When K4Mo3O7(O2)4·2H2O (space group P-1, No. 2) is calculated with r²SCAN, the energy spacing of the two uppermost valence bands is 0.02 eV.
When CdSeF6 (space group R-3) is calculated with r²SCAN, the energy spacing of the two uppermost valence bands is 2.08 eV.
We ran r²SCAN on TaKSiO5 (space group C2/c, No. 15) and found that its energy spacing of the two uppermost valence bands is 0.04 eV.
We ran r2SCAN+rVV10 on C32H22F10N2O6 (space group P-1) and found that its energy spacing of the two uppermost valence bands is 0.00 eV.
When FrSc(SeO4)2 (space group P-3) is calculated with r²SCAN, the energy spacing of the two uppermost valence bands is 0.00 eV.
When LaCsS2 (space group R-3m, No. 166) is calculated with r2SCAN+rVV10, the energy spacing of the two uppermost valence bands is 0.00 eV.
When Ga3TlI4 (space group Cmmm, No. 65) is calculated with r2SCAN+rVV10, the energy spacing of the two uppermost valence bands is 0.12 eV.
When Rb3PO4 (space group Pnma) is calculated with r²SCAN, the energy spacing of the two uppermost valence bands is 0.00 eV.
We ran r²SCAN on SnAg2GeS4 (space group Ama2, No. 40) and found that its energy spacing of the two uppermost valence bands is 0.13 eV.
When Cs2LiScCl6 (space group Fm-3m) is calculated with r2SCAN+rVV10, the energy spacing of the two uppermost valence bands is 0.00 eV.
When ScLiRb2F6 (space group Fm-3m, No. 225) is calculated with r²SCAN, the energy spacing of the two uppermost valence bands is 0.00 eV.
We ran r2SCAN+rVV10 on Tl2SHBr (space group P21/m, No. 11) and found that its energy spacing of the two uppermost valence bands is 0.13 eV.
When K2Y2SnS6 (space group C2/m) is calculated with r2SCAN+rVV10, the energy spacing of the two uppermost valence bands is 0.01 eV.
When AlTl3Cl6 (space group Cmc21, No. 36) is calculated with r2SCAN+rVV10, the energy spacing of the two uppermost valence bands is 0.00 eV.
When C16H6AuCuF10N2 (space group P1) is calculated with r2SCAN+rVV10, the energy spacing of the two uppermost valence bands is 0.44 eV.
When Rb5Br4Cl (space group I4/mmm, No. 139) is calculated with r2SCAN+rVV10, the energy spacing of the two uppermost valence bands is 0.00 eV.
We ran r2SCAN+rVV10 on PbTe (space group P63/mmc) and found that its energy spacing of the two uppermost valence bands is 0.00 eV.
We ran r²SCAN on Sr2ZnO3 (space group Pnma) and found that its energy spacing of the two uppermost valence bands is 0.00 eV.
When Al3BC3 (space group P63/mmc, No. 194) is calculated with r²SCAN, the energy spacing of the two uppermost valence bands is 0.00 eV.
We ran r²SCAN on LiNa2PS4 (space group I-42m, No. 121) and found that its energy spacing of the two uppermost valence bands is 0.00 eV.
We ran r²SCAN on AlInCa2S5 (space group Cmc21, No. 36) and found that its energy spacing of the two uppermost valence bands is 0.06 eV.
When Ba2LiNaBr6 (space group P21/c, No. 14) is calculated with r2SCAN+rVV10, the energy spacing of the two uppermost valence bands is 0.00 eV.
When Ca5Sb2Te2 (space group Cmce, No. 64) is calculated with r2SCAN+rVV10, the energy spacing of the two uppermost valence bands is 0.00 eV.
We ran r2SCAN+rVV10 on Hg2AgRb3Cl8 (space group P-3m1, No. 164) and found that its energy spacing of the two uppermost valence bands is 0.00 eV.